Calculated properties

crystal, symmetry, case, method, remark, result
Si (elemental silicon), -, "Na in an interstitial position, charge +1, Td symmetry, atom: the defect's Na, with 10 Si as neighbours", r2SCAN meta-GGA, may depend on the cell's size and k-points, "single-atom (Einstein) wavenumber (stiffest axis, with all other atoms held) 322 cm-1; single-atom (Einstein) wavenumber (middle axis, with all other atoms held) 322 cm-1; single-atom (Einstein) wavenumber (softest axis, with all other atoms held) 321 cm-1"
"etch reaction of GeH(OH)2-GeH3 with NH4⁺/HF2⁻ (germanium cluster model, Ge-Ge bond breaking, aqueous)", -, "microsolvated by 3 additional H2O, c(preassociated etchant) = 1 mol/L, associative path", PBE0-D3(BJ)/SMD//B3LYP-D4, this method missed its lab check, "Gibbs energy of the reactant complex relative to the separated reactants (25 °C) 14.1 kJ/mol; Gibbs energy of the first transition state relative to the separated reactants (Ge-F forms, 25 °C) 47.0 kJ/mol; Gibbs energy of the first intermediate relative to the separated reactants (adduct, 25 °C) 42.4 kJ/mol; Gibbs energy of the second transition state relative to the separated reactants (Ge-Ge breaks, 25 °C) 131.5 kJ/mol; Gibbs energy of the second intermediate relative to the separated reactants (with the bond broken and a new group on the center, 25 °C) 118.2 kJ/mol; Gibbs energy of the third transition state relative to the separated reactants (H transfer, 25 °C) 118.5 kJ/mol"
Pd_Ta substitutional defect in amorphous Ta39Al14N47, -, averaged over the different sites, PBEsol on r2SCAN geometries, not checked against measurements; a learned potential made the glass; some hops differ from the host atom's; some hops don't start from their lowest state; sites were chosen for an easy hop of the host's atom, binding energy to a neighbouring Ta vacancy (positive if they attract) -0.59 eV; activation energy of the vacancy hop relative to Ta's own (barrier difference less binding) -0.41 eV
non-crystalline Ga-Zn oxide of metal composition Ga:Zn = 1:1, -, "O vacancy holding one H (charge 0; as H on metal; the missing O was bonded to 1 Ga and 3 Zn; nearest metals Zn at 1.9 Å, Zn at 2.1 Å, Ga at 2.1 Å, Zn at 3.0 Å and Ga at 3.3 Å)", HSE06 hybrid DFT, not checked against measurements; a learned potential made the glass; the structure isn't a minimum in HSE06; it may ionize in a larger cell, energy relative to the mean of the two neighbouring charge states (positive if this form is never stable) 0.43 eV
gas-phase protonolysis NiCl2 + HN(CH3)2 → Ni(N(CH3)2)Cl + HCl, -, -, ωB97X-D3(BJ), -, Ni-Cl distance (reacting bond in the first reactant) 2.07 Å; Ni-Cl Mayer bond order (reacting bond in the first reactant) 1.15; Hirshfeld charge on the Ni in the first reactant 0.41 e; H-N distance (reacting bond in the second reactant) 1.01 Å; H-N Mayer bond order (reacting bond in the second reactant) 0.98
"GaN, layered hexagonal, buckling suppressed by constraint, cation-site dopants Zn (8.33%) and Si (8.33%)", -, "epitaxial constraint: wurtzite-phase (0001), biaxial strain -2%, single quasirandom configuration, Ga40Zn4Si4N48", DFT (PBEsol), the same calculation in HSE06 missed its lab check, theoretical band gap (counting any defect levels) 1.55 eV
an α-In2Se3-type monolayer of Al2SeTe2 (Se-Al-Te-Al-Te from the bottom), -, "the polar form is the one with its fourfold metal below, uniform polarization reversal at fixed lattice", DFT-LDA, "not checked against measurements; rough, as the gap is nearly or fully closed; the gap closes away from the polar form, so it's sensitive to the k-mesh", switching barrier (from the polar form) 117.82 meV per 5-atom cell; switching barrier (back from the reversed form) 41.02 meV per 5-atom cell
gaseous PN, -, name: phosphorus mononitride, binary-encounter-Bethe (BEB) theory on G0W0 levels//ωB97X-D3(BJ), not checked against measurements, electron energy at the peak of the ionization cross section 71 eV
interstitial O near the interface of amorphous Al2O3 on β-Ga2O3(-201), -, "4.2 Å into the β-Ga2O3 from interface 1, bonded to 2 O at charge +2, bonded to 3 Ga at charge -2", HISS, one site in one model; shallow levels aren't counted; its depth differs with its charge, stable charge with the Fermi level at the VBM of β-Ga2O3 2 e; stable charge with the Fermi level at the CBM of β-Ga2O3 -2 e
4H-carborundum, -, "Cl–Sc complex (Cl_C–Sc_Si), 4H polytype, charge -1, C1 symmetry, atom: the defect's Cl, with 3 Si and 1 Sc as neighbours", r2SCAN meta-GGA, -, "on-site force constant (stiffest axis, with all other atoms held) 16.8 eV/Å²; on-site force constant (middle axis, with all other atoms held) 11.7 eV/Å²; on-site force constant (softest axis, with all other atoms held) 7.69 eV/Å²"
cubic ordered Mg0.25Zn0.75Se, "P-43m, no. 215", "Al in an interstitial position, chemically ordered alloy, elemental reservoirs (Δμi = 0 for all species)", rev-vdW-DF2 with HSE06 band edges, a lower state may be missing; the guest may have taken a host atom's site; not checked against measurements, formation energy with Fermi level in mid gap 1.83 eV; most stable charge with Fermi level in mid gap 1 e
tetragonal Ti2N (dititanium nitride), "P42/mnm, no. 136", "bound Cl–vacancy pair, with the vacancy on the N site,, Cl adjacent to 6 Ti", r2SCAN meta-GGA, "not checked against measurements; the lowest interstitial has a host atom off its site, which may take a high barrier to reach; in the undisturbed crystal it would dissolve less, bind to vacancies more strongly and perhaps move faster", "binding energy of interstitial Cl to the vacancy (positive if they attract, without zero-point energy) 1.91 eV; binding energy of interstitial Cl to the vacancy (positive if they attract, with zero-point energy) 1.91 eV"
hydroxyl-covered wurtzite-type ZnO(0001) bearing 5.6 bridge-bonded OH groups per square nanometer, -, "surface O atom (bonded to H and 2 Zn; 0.2 Å above the adsorbate-free surface's top heavy atom) beside the adsorbed product of the step O-GaMe2* + H2O → O-GaMe(OH)* + CH4 (earlier: GaMe3 binds at O-H and loses Me as CH4), 0.92 nm⁻² coverage", r2SCAN ΔSCF on r2SCAN+rVV10 geometries, "its lab check passed, but had no case like this; the slab has an unscreened polarization field; the product may have lower forms", final-state (screening) part of the O 1s shift (relative to the substrate's own line) 1.04 eV
diffusion of the pair of substitutional Zn and a vacancy on Ru sites along the Σ5 (310)[001] symmetric tilt grain boundary in CsCl-type RuAl, -, -, RPBE, not checked against measurements, segregation energy from the same defect in bulk RuAl (negative if bound) -1.41 eV
"a-Si3N4 (NH2 areal density = 4.3 nm⁻², NH areal density = 4.3 nm⁻²)", -, "etch step (*N)3Si(NH2) + HF(g) + H2O(g) → (*N)2SiF(NH2) + *NH + H2O(g) (HF breaking the Si-N back bond, with H2O as the proton's relay), reaction site: Si, initial bonds to N: 1.72, 1.75, 1.77 and 1.77 Å, bond broken: 1.77 Å, cell area: 1.16 nm²", r2SCAN+rVV10, "this method missed its lab check on barriers; a higher saddle may lie on the way; a lower path may exist; a proton is already shared or passed in the adsorbed state; its edge-sharing tetrahedra may be unusually reactive; one patch of a glass that a learned potential made; one site of one small amorphous model; the surface is metastable, as it has a lower form", activation barrier (from the adsorbed state) 1.93 eV
"α-In2Se3-structured Al2Se3 bilayer, back to back with the fourfold sides outermost, AbBcA BaCcB → AbBcA CbAaC sliding", -, "registry given bottom first, anions in caps", DFT-LDA, not checked against measurements, lattice constant (fixed at the lone layer's) 3.711 Å; change in the electrostatic potential step (vacuum above minus below) -58.6 mV; switchable 2D polarization (half the magnitude of the change in the vertical dipole per area) 0.259 pC/m; peak interlayer shear stress 278 MPa; 2D elastic constant C11 of one layer 102.8 N/m; 2D elastic constant C12 of one layer 31.6 N/m